Calculated properties

CuAlTe$_{2}$ (space group R3m) | RPBE (remark: doubtful: it includes the strain energy of another functional's geometry) | formation energy per atom -0.27 eV per atom
Pd$_{2}$NiPtGe$_{4}$ (space group Pm) | LDA | formation energy per atom -0.42 eV per atom
ordered Hf$_{0.5}$Zr$_{0.5}$N (space group P4/mmm) | SevenNet-l3i5 (machine-learned potential) | formation energy per atom -1.75 eV per atom
ScB$_{2}$N$_{3}$ (space group P6$_{3}$/mmc) | rev-vdW-DF2 | formation energy per atom 0.25 eV per atom
ErMn$_{2}$AlAs (space group I4mm) | SevenNet-0 (machine-learned potential) | formation energy per atom -0.49 eV per atom
Ge$_{2}$C (space group I4/mmm) | optB88-vdW | formation energy per atom 1.38 eV per atom
Be2Ir4GaAl (space group R-3m) | LAK (remark: doubtful: it includes the strain energy of another functional's geometry) | formation energy per atom -0.69 eV per atom
CrN (space group P$\bar{6}$m2) | GGA-PBE | formation energy per atom -0.49 eV per atom [measured: CrN (fcc metal lattice, Fm-3m): formation enthalpy -123 kJ/mol, or -0.6374 eV/atom (298 K)]
PtZnGe2 (space group Pnnm) | GGA-PBEsol | formation energy per atom -0.21 eV per atom
MgNiGeO$_{4}$ (space group Imma) | PBE+U | formation energy per atom -2.19 eV per atom
ilmenite CdSnO$_{3}$ (space group R$\bar{3}$) | LDA (remark: doubtful: it includes the strain energy of another functional's geometry) | formation energy per atom -1.60 eV per atom
NiInSn (space group Amm2) | PET-OMat-S (machine-learned potential) | formation energy per atom -0.06 eV per atom
Mn$_{3}$Cu$_{3}$SbP$_{2}$ (space group P$\bar{6}$) | MACE-MPA-0 (machine-learned potential) (remark: not the ground state) | formation energy per atom -0.08 eV per atom
HfZrTaN3 (space group P3m1) | PET-OMat-S (machine-learned potential) | formation energy per atom -1.53 eV per atom
Cr$_{5}$P$_{4}$I$_{4}$ (space group P3m1) | SevenNet-l3i5 (machine-learned potential) | formation energy per atom -0.13 eV per atom
ordered AgSe$_{0.5}$Te$_{0.5}$ (space group R$\bar{3}$m) | PET-OMat-S (machine-learned potential) | formation energy per atom -0.02 eV per atom